First-principles data

Al3P2As (No. 156) by DFT (LDA) -> transverse acoustic velocity vT in polycrystalline form 4.023 km s⁻¹, elastic Debye temperature θD 484.7 K